Computed values

At the r2SCAN+rVV10 level, a Ru atom (in C5H5Ru; bonded to 5 C, and to 4 Ta of the surface) of the adsorbed product of the step RuCp2 → Ru(C5H5)* + C5H5* on bare Ta(110) (coverage 0.81 per nm²) (remark: the product may have lower forms) shows a Ru-C bond length (min) of 2.31 Å, a largest bond length d(Ru–C) of 2.40 Å, a shortest Ru–Ta bond length to the surface of 2.46 Å, a longest Ru–Ta bond length to the surface of 2.80 Å and a z coordinate relative to the highest non-hydrogen atom of the slab without adsorbate of 1.7 Å.